SiGe2N4 (P21/m) by r²SCAN → formation energy referenced to the P63/m phases of Ge3N4 and Si3N4 8.331 meV atom⁻¹
Si5GeN8 (Pm) by MACE-MPA-0+D3(BJ) (machine-learned potential) → formation energy referenced to the P63/m phases of Ge3N4 and Si3N4 8.735 meV atom⁻¹